{"formula": "clean TiC(100) surface", "case": "reaction Hf(NMe2)4 → C8H23HfN4* + H* (by C-H scission; Hf(NMe2)4 = tetrakis(dimethylamido)hafnium) at a full inhibitor layer of butanethiol (bound by BuSH → C4H9S* + H*; 2.5 per nm²), less one molecule per cell,, 1.21 nm² cell", "xc": "r2SCAN+rVV10", "partial charge of the reacting H atom at the transition state from Bader analysis [e]": 0.12}
{"formula": "amorphous HfO2 surface with an OH density of 6.7 nm⁻²", "case": "reaction O-H* + ZnEt2 → O-ZnEt* + C2H6 (ZnEt2 = diethylzinc) at a full inhibitor layer of aniline (bound by aniline + OH* → C6H6N* + H2O; 4.2 per nm²), less one molecule per cell,, 1.19 nm² cell", "xc": "r2SCAN+rVV10", "remark": "one patch of a glass that a learned potential made", "partial charge of the reacting H atom at the transition state from Bader analysis [e]": 0.46, "partial charge of the reacting Zn atom at the transition state from Bader analysis [e]": 0.94, "partial charge of the reacting C atom at the transition state from Bader analysis [e]": -0.40}
{"formula": "bare Ru(0001) slab", "case": "reaction C4H7O2* + H2O → nPrCOOH + OH* at a full inhibitor layer of butanoic acid (bound by nPrCOOH → C4H7O2* + ½ H2; 6.3 per nm²), 1.57 nm² cell", "xc": "r2SCAN+rVV10", "remark": "the saddle may be that of another motion", "partial charge of the reacting H atom at the transition state from Bader analysis [e]": 0.66}
{"formula": "amorphous Si3N4 with surface densities of 4.3 NH2 and 4.3 NH per nm²", "case": "reaction N-H* + HfCl4 → N-HfCl3* + HCl at a full inhibitor layer of (3-aminopropyl)triethoxysilane (bound by APTES → SiC9H22NO3* + H*; 1.7 per nm²), 1.16 nm² cell", "xc": "r2SCAN+rVV10", "remark": "one patch of a glass that a learned potential made; the reference layer relaxed to a lower form; the slab has a lower form", "partial charge of the reacting H atom at the transition state from Bader analysis [e]": 0.31, "partial charge of the reacting Hf atom at the transition state from Bader analysis [e]": 2.48, "partial charge of the reacting Cl atom at the transition state from Bader analysis [e]": -0.33}